First-principles data

According to DFT (PBE), TiGeO₄ (Cmmm) has a volume of 10 Å³/atom.
According to DFT (PBE), the (112̄0) surface plane of AlIn₃N₄ (P3m1) (5.1 Å slab) has an ionization energy of 5.2 eV.
According to optB88-vdW, the (110) surface plane of RhNb (P4/mmm) (4.0 Å slab) (remark: doubtful: it includes the strain energy of another functional's geometry) has a surface energy of 2.5 J/m2.
At the HSE06 hybrid DFT level, stannite SnHgCu₂Se₄ shows a calculated widest gap near the Fermi level of 0.316 eV and a calculated gap between filled and empty levels of 0.316 eV. Experiment gives SnHgCu2Se4 (I-42m) a band gap of 0.17 eV (stannite, 300 K, direct).